α-Al2O3 (space group R-3c), Bi on Al's site, charge +2 | DFT (PBEsol) | separation between the bismuth atom and each of its 3 nearest oxygen atoms: 2.03 Å | radial force constant kr between Bi and each of its 3 nearest O neighbours: 16.9 eV/Å² | Bi–O distance (4th to 6th nearest O atoms): 2.13 Å | bond-stretching force constant k between Bi and its 4th through 6th closest O atoms: 8.9 eV/Å²